Computed values

Calculations on the (10-10) surface of Hf2S (P63/mmc) (5.8 Å film) with PBEsol yield a mean distance to the nearest neighbour of 2.515 Å, a distance between the film's outermost nuclei of 4.431 Å and a shortest distance between two atoms of 2.484 Å.
Calculations on MgCdZn<sub>2</sub>S<sub>4</sub> (11-20) (R3m) (7.8 Å film) with PBEsol yield a mean distance to the nearest neighbour of 2.317 Å, a distance between the film's outermost nuclei of 6.639 Å and a shortest distance between two atoms of 2.240 Å.
With PBE, we obtain for InScO<sub>3</sub> (11-20) (R3c) (10.9 Å film) a mean distance to the nearest neighbour of 2.062 Å, a distance between the film's outermost nuclei of 10.16 Å and a shortest distance between two atoms of 1.918 Å.
With PBEsol, we obtain for Li<sub>2</sub>TaSbO<sub>6</sub> (11-20) (R-3) (10.3 Å film) a mean distance to the nearest neighbour of 1.931 Å, a distance between the film's outermost nuclei of 9.596 Å and a shortest distance between two atoms of 1.791 Å.
Calculations on the (001) surface of γ-TiCu (P4/nmm) (11.9 Å film) with PBE yield a mean distance to the nearest neighbour of 2.598 Å, a distance between the film's outermost nuclei of 9.992 Å and a shortest distance between two atoms of 2.568 Å.
Calculations on brookite titanium dioxide (010) (Pbca) (9.2 Å film) with PBEsol yield a mean distance to the nearest neighbour of 1.844 Å, a distance between the film's outermost nuclei of 8.800 Å and a shortest distance between two atoms of 1.781 Å.
With PBE, we obtain for the (100) face of magnesium metagermanate (MgGeO<sub>3</sub>) (C2/m) (11.6 Å film) a mean distance to the nearest neighbour of 1.882 Å, a distance between the film's outermost nuclei of 9.928 Å and a shortest distance between two atoms of 1.759 Å.
With r²SCAN, we obtain for the (11-20) surface of B2NP (R3m) (4.3 Å film) a mean distance to the nearest neighbour of 1.612 Å, a distance between the film's outermost nuclei of 3.609 Å and a shortest distance between two atoms of 1.449 Å.
Calculations on the (010) surface of Ni2GaAs (Pmc21) (17.4 Å film) with PBE yield a mean distance to the nearest neighbour of 2.347 Å, a distance between the film's outermost nuclei of 15.71 Å and a shortest distance between two atoms of 2.251 Å.
Calculations on a freestanding sheet of WMoS<sub>4</sub> (Pmma) (1 layer) with PBE+D3(BJ) yield a mean distance to the nearest neighbour of 2.405 Å, a height between the outermost atoms of 3.143 Å, a lattice constant a of 3.156 Å and a lattice constant b of 5.468 Å.
With PBEsol, we obtain for Hf<sub>2</sub>TiC<sub>3</sub> (001) (Immm) (19.1 Å film) a mean distance to the nearest neighbour of 2.202 Å, a distance between the film's outermost nuclei of 17.29 Å and a shortest distance between two atoms of 2.131 Å.
Calculations on the (11-20) surface of GaAlB2N4 (P3m1) (4.3 Å film) with PBEsol yield a mean distance to the nearest neighbour of 1.579 Å, a distance between the film's outermost nuclei of 3.127 Å and a shortest distance between two atoms of 1.424 Å.
Calculations on NiAsSe (001) (P2<sub>1</sub>3) (5.9 Å film) with PBE yield a mean distance to the nearest neighbour of 2.367 Å, a distance between the film's outermost nuclei of 4.424 Å and a shortest distance between two atoms of 2.321 Å.
Calculations on the (010) surface of MgCdZn2O4 (Cm) (8.3 Å film) with PBEsol yield a mean distance to the nearest neighbour of 1.954 Å, a distance between the film's outermost nuclei of 7.018 Å and a shortest distance between two atoms of 1.873 Å.
With PBE, we obtain for a (101)-oriented film of Al<sub>2</sub>Cu (about 10 Å thick, with Ru for the outermost Cu) a mean distance to the nearest neighbour of 2.477 Å, a height between the outermost atoms of 8.408 Å and a distance from a replaced site to the nearest atom of the rest of the film of 2.462 Å.
With PBE, we obtain for InGaPAs (11-20) (R3m) (10.3 Å film) a mean distance to the nearest neighbour of 2.487 Å, a distance between the film's outermost nuclei of 9.284 Å and a shortest distance between two atoms of 2.372 Å.
Calculations on In<sub>4</sub>AlP<sub>5</sub> (100) (I-4) (18.5 Å film) with PBE yield a mean distance to the nearest neighbour of 2.489 Å, a distance between the film's outermost nuclei of 18.69 Å and a shortest distance between two atoms of 2.302 Å.
With PBEsol, we obtain for a freestanding sheet of HfSn<sub>3</sub>S<sub>4</sub>Se<sub>4</sub> a mean distance to the nearest neighbour of 2.609 Å, a height between the outermost atoms of 3.257 Å, a lattice constant a of 7.427 Å, a lattice constant b of 12.87 Å, a mean distance from Hf to its 6 nearest neighbours of 2.604 Å and a mean distance from Sn to its 6 nearest neighbours of 2.644 Å.
Calculations on ZrPtGe<sub>2</sub> (100) (Pmn2<sub>1</sub>) (6.2 Å film) with PBE yield a mean distance to the nearest neighbour of 2.656 Å, a distance between the film's outermost nuclei of 4.575 Å and a shortest distance between two atoms of 2.578 Å.
Calculations on the (110) face of hafnium titanate (HfTiO<sub>4</sub>) (Pmc2<sub>1</sub>) (3.6 Å film) with PBEsol yield a mean distance to the nearest neighbour of 1.868 Å, a distance between the film's outermost nuclei of 2.510 Å and a shortest distance between two atoms of 1.829 Å.
Calculations on B20 RhSn (001) (7.6 Å film) with LDA yield a mean distance to the nearest neighbour of 2.611 Å, a distance between the film's outermost nuclei of 6.029 Å and a shortest distance between two atoms of 2.580 Å.
With PBE, we obtain for the (001) surface of RhGe (Pnma) (9.7 Å film) a mean distance to the nearest neighbour of 2.468 Å, a distance between the film's outermost nuclei of 8.492 Å and a shortest distance between two atoms of 2.457 Å.
Calculations on NiAs-type SnCu (10-10) (P6<sub>3</sub>/mmc) (7.1 Å film) with r²SCAN yield a mean distance to the nearest neighbour of 2.534 Å, a distance between the film's outermost nuclei of 5.452 Å and a shortest distance between two atoms of 2.457 Å.
With PBEsol, we obtain for the (10-10) face of cobalt aluminide (CoAl) (R-3m) (5.4 Å film) a mean distance to the nearest neighbour of 2.377 Å, a distance between the film's outermost nuclei of 4.665 Å and a shortest distance between two atoms of 2.327 Å.
Calculations on a freestanding sheet of GeSSe (P2/m) (4 layers) with PBE+D3(BJ) yield a mean distance to the nearest neighbour of 2.472 Å, a height between the outermost atoms of 20.86 Å and a mean spacing of the layers of 5.926 Å.
Calculations on CoNiSi<sub>4</sub> (101) (P4/mmm) (6.2 Å film) with PBE yield a mean distance to the nearest neighbour of 2.295 Å, a distance between the film's outermost nuclei of 4.489 Å and a shortest distance between two atoms of 2.272 Å.
With PBE+D3(BJ), we obtain for a freestanding sheet of bismuth tellurochloride (BiTeCl) (P6<sub>3</sub>mc) (1 layer) a mean distance to the nearest neighbour of 2.971 Å, a height between the outermost atoms of 3.420 Å and a lattice constant a of 4.239 Å.
With PBE+D3(BJ), we obtain for a sheet of WSSe (Pm) (2 layers) a mean distance to the nearest neighbour of 2.451 Å, a height between the outermost atoms of 9.630 Å and a mean spacing of the layers of 6.325 Å.
With PBE, we obtain for NaMgAs (001) (P4/nmm) (7.2 Å film) a mean distance to the nearest neighbour of 2.903 Å, a distance between the film's outermost nuclei of 4.993 Å and a shortest distance between two atoms of 2.727 Å.
Calculations on a freestanding sheet of 2H-niobium disulfide (P6<sub>3</sub>/mmc) (2 layers) with PBE+D3(BJ) yield a mean distance to the nearest neighbour of 2.467 Å, a height between the outermost atoms of 9.127 Å and a mean spacing of the layers of 5.992 Å.
Calculations on the (110) surface of Ba2YNbO6 (Fm-3m) (9.0 Å film) with r²SCAN yield a mean distance to the nearest neighbour of 2.153 Å, a distance between the film's outermost nuclei of 8.522 Å and a shortest distance between two atoms of 1.837 Å.
With PBE+D3(BJ), we obtain for a sheet of In2Te3 (R-3m) (3 layers) a mean distance to the nearest neighbour of 2.940 Å, a height between the outermost atoms of 25.73 Å and a mean spacing of the layers of 9.410 Å.